| Compound | Symmetry | Case | Method | Remark | Result |
|---|---|---|---|---|---|
| Ru | Fm-3m | in biaxial tension in (111), equal strains in the plane, free along its normal | DFT (r2SCAN) | run without spin, though a magnetic state lies lower at the highest stress | strain energy Es at biaxial strain ε = 0.8% 3.8 meV per atom; strain energy Es at biaxial strain ε = 2% 23.5 meV per atom |
| NSc | Fm-3m | (111)[11-2] shear loading, all other σij = 0 | DFT (r2SCAN) | past the first instability in r2SCAN | deformation energy (52.5% strain in shear) 1132.0 meV per atom |
| CZr | Fm-3m | [111] tensile deformation with full transverse and shear relaxation | DFT (r2SCAN) | past the first instability in r2SCAN | elastic strain energy per atom under a tensile strain of 32.5% 1274.1 meV per atom; elastic strain energy per atom under a tensile strain of 35% 1423.9 meV per atom; elastic strain energy per atom under a tensile strain of 37.5% 1572.8 meV per atom; elastic strain energy per atom under a tensile strain of 40% 1718.1 meV per atom |
| NTi | Fm-3m | periodically ordered alloy containing 1 W_Ti per 8 Ti lattice sites, neutral Ti7WN8 cell of symmetry Fm-3m, in tension along [100], other stresses relaxed | DFT (r2SCAN) | - | elastic strain energy per atom under a tensile strain of 1% 1.8 meV per atom; elastic strain energy per atom under a tensile strain of 2.5% 10.2 meV per atom; elastic strain energy per atom under a tensile strain of 5% 36.6 meV per atom; elastic strain energy per atom under a tensile strain of 7.5% 74.3 meV per atom; elastic strain energy per atom under a tensile strain of 10% 118.8 meV per atom; elastic strain energy per atom under a tensile strain of 12.5% 166.7 meV per atom |